{"formula": "the reaction RuF5* + B* → RuF4* + BF* on Ru(0001) precovered with 23.6 B per nm²", "case": "1.02 nm² cell", "xc": "RPBE//rev-vdW-DF2", "remark": "the surface itself rearranges; the layer rearranges into a higher form than its reference, and a lower one may exist; an adsorbed state may be short-lived; it may split as it lands; the layer has a lower arrangement that the search missed; the search may have missed a lower arrangement of the layer; only an estimate, as no saddle converged; the top lies below the separated reactants or products", "activation energy E_a (reference: reactants adsorbed separately) [eV]": -0.01}
{"formula": "BH3* + F* → BH2* + HF* on Mo(321) predosed to 10.8 F per nm²", "case": "1.11 nm² cell", "xc": "rev-vdW-DF2", "remark": "this method missed its lab check on clean surfaces' barriers; the layer rearranges into a higher form than its reference, and a lower one may exist", "activation energy E_a (reference: reactants adsorbed separately) [eV]": 1.24}
{"formula": "reaction Ir(hfac)(a) + H(a) → Ir(a) + Hhfac(a) on Ir(100)", "case": "Hhfac: hexafluoroacetylacetone (enol), hfac: hexafluoroacetylacetonate", "xc": "r2SCAN+rVV10//rev-vdW-DF2", "remark": "the same calculation in rev-vdW-DF2 missed its lab check; only an estimate, as no saddle converged", "activation energy E_a (reference: reactants adsorbed separately) [eV]": 1.54}
{"formula": "surface step NH3* + O* → NH2* + OH* on the Al/Ru-terminated (110) face of RuAl", "xc": "rev-vdW-DF2", "remark": "this method missed its lab check; the barrier may be too low, as DFT didn't follow the whole path", "activation energy E_a (reference: reactants adsorbed separately) [eV]": 1.14}
{"formula": "reaction Rh(acac)(cod)* + H* → Rh(cod)* + Hacac* on Rh(211) precovered with 11.2 H per nm²", "case": "1.78 nm² cell, Hacac: acetylacetone (enol), acac: acetylacetonate, cod: 1,5-cyclooctadiene", "xc": "optB88-vdW//rev-vdW-DF2", "remark": "the same calculation in rev-vdW-DF2 missed its lab check on clean surfaces' barriers; the barrier may be too high, as the path starts above the reactants' lowest state; the barrier may be too low, as DFT didn't follow the whole path; DFT didn't follow the whole path", "activation energy E_a (reference: reactants adsorbed separately) [eV]": 1.05}
{"formula": "NH3* + Br* → NH2* + HBr* over the Mo/Si-terminated (110) face of tetragonal MoSi2", "xc": "RPBE//rev-vdW-DF2", "activation energy E_a (reference: reactants adsorbed separately) [eV]": 1.78}
{"formula": "reaction Co(acac)2* + H* → Co(acac)* + Hacac* on Co/Si-terminated CoSi2(110)", "case": "Hacac: acetylacetone (enol), acac: acetylacetonate", "xc": "optB88-vdW//rev-vdW-DF2", "remark": "the same calculation in rev-vdW-DF2 missed its lab check; a lower path, on which other bonds change too, may exist; only an estimate, as no saddle converged", "activation energy E_a (reference: reactants adsorbed separately) [eV]": 2.11}
{"formula": "CH3C(N)NCH2O* + O* → CH3C(N)NCHO* + OH* step on the (111) surface of Cu", "xc": "rev-vdW-DF2", "remark": "this method missed its lab check", "activation energy E_a (reference: reactants adsorbed separately) [eV]": 0.86}
{"formula": "the reaction Ta(NH2)(Cp)* + H* → Ta(NH2)* + CpH* on N-terminated ε-TaN(10-11)", "xc": "r2SCAN+rVV10//rev-vdW-DF2", "remark": "the same calculation in rev-vdW-DF2 missed its lab check; the surface itself rearranges; a much lower path may exist; the path's real top is probably higher; only an estimate, as no saddle converged", "activation energy E_a (reference: reactants adsorbed separately) [eV]": 3.54}
{"formula": "reaction Zr(N(CH3)2)3(Cp)* + H* → Zr(N(CH3)2)2(Cp)* + HN(CH3)2* on Al-terminated D023-ZrAl3(110)", "xc": "r2SCAN+rVV10//rev-vdW-DF2", "remark": "the same calculation in rev-vdW-DF2 missed its lab check; the saddle is only one stage's, and another may be higher; DFT didn't follow the whole path", "activation energy E_a (reference: reactants adsorbed separately) [eV]": 1.14}
{"formula": "the reaction HfCp2Cl2* + Si* → HfCp2Cl* + SiCl* on Si-terminated HfSi(210) (axes b < c < a)", "xc": "r2SCAN+rVV10//rev-vdW-DF2", "remark": "the same calculation in rev-vdW-DF2 missed its lab check; only an estimate, as no saddle converged", "activation energy E_a (reference: reactants adsorbed separately) [eV]": 0.77}
{"formula": "reaction Ni(tmeda)Cl* + AlH3Cl* → NiH(tmeda)Cl* + AlH2Cl* on Al-terminated NiAl(100)", "case": "tmeda: tetramethylethylenediamine", "xc": "optB88-vdW//rev-vdW-DF2", "remark": "the same calculation in rev-vdW-DF2 missed its lab check", "activation energy E_a (reference: reactants adsorbed separately) [eV]": 0.12}
{"formula": "surface step RhH(PF3)2* + H* → Rh(PF3)2* + H2* on the Al/Rh-terminated (110) face of RhAl", "xc": "rev-vdW-DF2", "remark": "this method missed its lab check; only an estimate, as no saddle converged", "activation energy E_a (reference: reactants adsorbed separately) [eV]": 0.34}
{"formula": "reaction SiI* + H* → HI* + Si* on Si-terminated TaSi2(10-12) precovered with 7.9 Si per nm²", "case": "1.53 nm² cell", "xc": "r2SCAN+rVV10//rev-vdW-DF2", "remark": "the same calculation in rev-vdW-DF2 missed its lab check on clean surfaces' barriers; the surface itself rearranges", "activation energy E_a (reference: reactants adsorbed separately) [eV]": 1.36}
{"formula": "the reaction CCHCHCHCCHCHC* + O* → CCHCHCCCHCHC* + OH* on Pt(111)", "xc": "rev-vdW-DF2", "remark": "this method missed its lab check", "activation energy E_a (reference: reactants adsorbed separately) [eV]": 1.05}
{"formula": "CHCHCHCHCHCH* + O* → CHCHCHCHCCH* + OH* step on the (110) surface of W", "xc": "rev-vdW-DF2", "remark": "this method missed its lab check", "activation energy E_a (reference: reactants adsorbed separately) [eV]": 1.59}
{"formula": "reaction SiCH3* + H* → CH4* + Si* on Ni/Si-terminated NiSi(010) (axes b < a < c)", "xc": "RPBE//rev-vdW-DF2", "activation energy E_a (reference: reactants adsorbed separately) [eV]": 2.00}
{"formula": "reaction Cu(dmap)* + H* → Cu* + Hdmap* on Al/Cu-terminated η2-CuAl(001) (axes b < c < a)", "case": "Hdmap: 1-dimethylamino-2-propanol, dmap: 1-dimethylamino-2-propoxide", "xc": "rev-vdW-DF2", "remark": "this method missed its lab check; the saddle is only one stage's, and another may be higher; DFT didn't follow the whole path", "activation energy E_a (reference: reactants adsorbed separately) [eV]": 2.04}
{"formula": "the reaction Ni(CH2CHCH2)* + O* → Ni(CH2CHCH)* + OH* on Ni(111)", "xc": "optB88-vdW//rev-vdW-DF2", "remark": "the same calculation in rev-vdW-DF2 missed its lab check", "activation energy E_a (reference: reactants adsorbed separately) [eV]": 1.44}
{"formula": "MoO2Br2* + SiH3* → MoO2Br* + SiH3Br* on Mo5Si3(110) (Si termination)", "xc": "r2SCAN+rVV10//rev-vdW-DF2", "remark": "the same calculation in rev-vdW-DF2 missed its lab check; a much lower path may exist; further bonds break past the saddle", "activation energy E_a (reference: reactants adsorbed separately) [eV]": 2.34}
{"formula": "reaction HfNI* + H* → HfN* + HI* on Hf/N-terminated HfN(100)", "xc": "rev-vdW-DF2", "remark": "this method missed its lab check; freeing the products takes more than this barrier; the path's real top is probably higher; only an estimate, as no saddle converged; a reactant or product has no intact minimum", "activation energy E_a (reference: reactants adsorbed separately) [eV]": 2.53}
{"formula": "the reaction Ti(CH3CH(CH3)O)* + H* → Ti* + CH3CH(CH3)OH* on Si/Ti-terminated C54-TiSi2(131) (axes a < b < c)", "xc": "r2SCAN+rVV10//rev-vdW-DF2", "remark": "the same calculation in rev-vdW-DF2 missed its lab check; the saddle is only one stage's, and another may be higher; DFT didn't follow the whole path", "activation energy E_a (reference: reactants adsorbed separately) [eV]": 2.40}